Simulation summary

## Ti₂FeCaN₄ (space group No. 63)
r²SCAN results
magnetic moment: 0.00 μB/atom

## Mn₉Zr₂Hf (space group No. 156)
r²SCAN results
magnetic moment: 0.00 μB/atom

## Zr3Fe2Co (space group P4/mmm)
r²SCAN results
magnetic moment: 0.34 μB/atom

## MnMg₅S₆ (space group No. 12)
r²SCAN results
magnetic moment: 0.00 μB/atom

## Fe₄OF₆ (space group No. 137)
r2SCAN+U results
magnetic moment: 0.00 μB/atom

## NaUO₅P (space group No. 15)
r2SCAN+U results
magnetic moment: 0.00 μB/atom

## MnLa₃Si₂ (space group No. 62)
r²SCAN results
magnetic moment: 0.36 μB/atom

## Fe10O11F9 (space group P1)
r2SCAN+U results
magnetic moment: 0.00 μB/atom

## TaCr₃Na₃Se₈ (space group No. 166)
r²SCAN results
magnetic moment: 0.67 μB/atom

## Ru₃Mn₃MgAs₄ (space group No. 187)
r²SCAN results
magnetic moment: 0.88 μB/atom

## Cr₄GeC₂S (space group No. 187)
r²SCAN results
magnetic moment: 0.00 μB/atom

## RhCoFe (space group No. 107)
r²SCAN results
magnetic moment: 1.98 μB/atom

## Ti2FeAu (space group P4/mmm)
r²SCAN results
magnetic moment: 0.00 μB/atom

## AuAgPd₁₄ (space group No. 38)
r²SCAN results
magnetic moment: 0.31 μB/atom

## CoCuTlCl₅ (space group No. 1)
r2SCAN+U+rVV10 results
magnetic moment: 0.00 μB/atom

## NiWO₉P₂ (space group No. 62)
r2SCAN+U results
magnetic moment: 0.15 μB/atom

## AgGdO₂ (space group No. 194)
r²SCAN results
magnetic moment: 0.00 μB/atom

## V₂GdCs₃O₈ (space group No. 164)
r²SCAN results
magnetic moment: 0.50 μB/atom

## Fr₂VOF₄·H₂O (space group No. 15)
r2SCAN+U results
magnetic moment: 0.09 μB/atom

## PuNp₂Rb₃Se₆ (space group No. 12)
r2SCAN+rVV10 results
magnetic moment: 1.08 μB/atom

## Np₂CrNa₃N₆ (space group No. 12)
r²SCAN results
magnetic moment: 0.42 μB/atom

## Ru₄MnTi₅ (space group No. 123)
r²SCAN results
magnetic moment: 0.06 μB/atom

## Li4CeP2 (space group R-3m)
r²SCAN results
magnetic moment: 0.21 μB/atom

## CoClF₂ (space group No. 2)
r2SCAN+U+rVV10 results
magnetic moment: 0.00 μB/atom